aqueous equilibrium [LaCl(H2O)7]²⁺ + Cl⁻ ⇌ [LaCl2(H2O)7]⁺
functional: ωB97M-V/SMD//B3LYP-D4 with 12 explicit outer waters
remark: this method missed its lab check; the method's mean absolute error on like measurements is 1.8 log units; a species may have a lower form; a species often fell apart among outer waters
log10 of the complex formation constant at 25 °C: -4.0
ΔG°_rxn(25 °C): 22.7 kJ/mol

isolated neutral Sr–Tc atom pair, lowest-energy electronic solution found, classical scattering integral over the repulsive part of the pair potential, energy as ECM
functional: scalar-relativistic MP2
remark: not checked against measurements; less sure, as one determinant describes the pair poorly; far from CCSD(T), as second order isn't enough
MTCS at 100 eV: 4.65 Å²
MTCS at 300 eV: 3.03 Å²
MTCS at 1000 eV: 1.69 Å²
MTCS at 3000 eV: 0.877 Å²

gas-phase dissociative ionization e⁻ + Nb(O)Me2 → NbMe2⁺ + O + 2 e⁻
functional: CCSD(T)//ωB97X-D3(BJ)
remark: not checked against measurements; some of this molecule's thresholds have a large triples correction
thermochemical threshold at 0 K: 14.62 eV

CF2* on rutile TiO2(110) chlorinated with 2.6 on-top and 2.6 bridging Cl per nm², not dissociated, surface concentration 0.87E14 cm-2
functional: rev-vdW-DF2//r²SCAN+rVV10
remark: not checked against measurements; the gap nearly closes, so it's sensitive to the cell and method; depends on the slab's thickness; a bond of the surface opens
adsorption energy, defined as E(adsorbate/surface) − E(surface) − E(free adsorbate): -1.44 eV

wurtzite GaN with Gd on 16.7% of the cation sites, (0001) film at 0% biaxial strain, one quasi-random Ga40Gd8N48 cell, uniform polarization reversal through the layered hexagonal structure
functional: HSE06 on r²SCAN+rVV10 geometries
remark: 4f levels left out
calculated band-gap energy (at the transition state): 2.81 eV

aqueous [Cu(C3H3NS)(H2O)5]²⁺ ion, octahedral, doublet, ligand bound by 1 ring N; ligand, in any protonation state: thiazole
functional: B3LYP-D4/C-PCM with 12 explicit outer waters
average distance between Cu and the coordinating ring N of the ligand: 1.992 Å
mean Cu–O(water) bond distance: 2.199 Å
number of hydrogen bonds accepted from the solute by outer-shell water molecules: 10
number of hydrogen bonds accepted from outer-sphere water molecules: 5

non-crystalline In–Ga–Zn oxide with [In]:[Ga]:[Zn] = 3:1:2, Zn atom (bonded to 4 O; 3.30 Å from the defect) at an O vacancy holding two H (charge 0; as two H on metals; the missing O was bonded to 2 In and 1 Ga; nearest metals Ga at 1.8 Å, In at 2.1 Å, In at 2.4 Å, Ga at 3.4 Å and Zn at 3.5 Å)
functional: r2SCAN
remark: not checked against measurements; a learned potential made the glass; with the core hole its sign may differ
initial-state chemical shift of the Zn 1s binding energy from its mean in the defect-free film: -0.34 eV
Zn 1s BE shift (initial state only, same atom, defective minus pristine): -0.01 eV

bond cleavage in Mo(NH3)F6* yielding Mo(NH2)F6* and H* on the Mo/N-terminated (001) facet of β-phase Mo2N
functional: rev-vdW-DF2
remark: this method missed its lab check; the barrier may be too low, as DFT didn't follow the whole path
barrier height from the adsorbed reactant to the transition state: 1.77 eV

lanthanum- and cerium-doped Pca2_1 HfO2 with the two dopants on 12.5% and 6.25% of the cation sites respectively and 3.12% of the O sites vacant for charge compensation, 0 GPa, Hf26La4Ce2O62 quasirandom supercell, single configuration
functional: PBEsol
remark: not checked against measurements; the polar phase is strongly distorted
a lattice parameter: 5.257 Å
b-axis lattice parameter: 5.146 Å
lattice constant c: 5.149 Å

amorphous In-Ga-Zn oxide (In:Ga:Zn = 5:1:6), O atom (bonded to 3 In and 1 Zn; 3.99 Å from the defect) at interstitial H (charge -1; as H on metal; nearest metals In at 1.9 Å, In at 1.9 Å, In at 2.8 Å, Zn at 3.0 Å and Zn at 3.2 Å)
functional: r2SCAN
remark: not checked against measurements; a learned potential made the glass; usually not the lowest form at this charge; without the cell's charged background, about 0.2 eV higher per unit of positive charge; with the core hole its sign may differ
initial-state chemical shift of the O 1s binding energy from its mean in the defect-free film: 0.62 eV
O 1s BE shift (initial state only, same atom, defective minus pristine): 0.02 eV

CH adlayer on Si-terminated Mo5Si3(110), surface cell area 1.01 nm²
functional: r²SCAN+rVV10//rev-vdW-DF2
remark: not checked against measurements; the surface itself rearranges
adsorbate formation energy averaged over the layer, 13.9 nm⁻², with chemical potentials set by CH4(g) and H2(g): 1.87 eV
adsorbate formation energy averaged over the layer, 14.9 nm⁻², with chemical potentials set by CH4(g) and H2(g): 1.93 eV

the second transition state in the aqueous cleavage of the Si-C bond of Si(CH3)3-CH3 (a cluster model of a low-k organosilicate) by HF, 3 further explicit waters, etchant at 1 mol/L, direct path with no adduct; at this point: Si-F forms and Si-C breaks
functional: ωB97M-V/SMD//B3LYP-D4
Si–C(leaving group) Wiberg bond index: 0.12
charge of the central Si in Knizia's intrinsic atomic orbital scheme: 1.57 e
intrinsic atomic orbital (IAO) charge of the departing carbon: -0.63 e
forming-bond Si–F Wiberg index: 0.05

Mo(110) (clean surface), surface Mo atom (bonded to H and 10 Mo, and to As of the adsorbate; level with the adsorbate-free surface's top heavy atom) beside reacted AsH3 (split into As (on Mo) and 3 × H (on Mo)), θ = 0.89 nm⁻²
functional: r²SCAN ΔSCF on r²SCAN+rVV10 geometries
remark: its lab check passed, but had no case like this; other products may be lower
molybdenum 3d5/2 electron binding energy below the Fermi level after calibration against a single experimental peak: 227.84 eV
Mo 3d5/2 CLS relative to the substrate component: -0.06 eV
initial-state component of the Mo 3d5/2 binding energy shift with respect to the substrate line: 0.03 eV
final-state contribution to the Mo 3d5/2 core-level shift relative to the substrate peak: -0.09 eV

HNMe2 adsorbed on a free monolayer of MoS2, with one top S in 16 missing, not dissociated, surface concentration 0.72E14 cm-2
functional: RPBE-D3//r²SCAN+rVV10
remark: not checked against measurements
adsorption energy, defined as E(adsorbate/surface) − E(surface) − E(free adsorbate): -0.38 eV

yttrium-doped wurtzite AlN (8.33% of cation sites), (0001) epitaxial film, -1% biaxial strain, alloy modeled by one Al44Y4N48 SQS
functional: LDA
remark: not checked against measurements
vL along c at constant D: 10.08 km/s

dissociative electron capture by gaseous ZrS2 to give ZrS + S⁻
functional: r²SCAN-D4//ωB97X-D3(BJ)
remark: not checked against measurements; a ground state's spin is unsure
thermochemical threshold at 0 K: 3.07 eV